DFT results

r2SCAN+rVV10 predicts that the (310) surface of AgCdGaTe3 (C2221) (remark: on (310), with the saddle 0.49 eV below the gas) has an activation energy for H2S dissociation from the gas phase (this run's DFT functional) of 0.00 eV.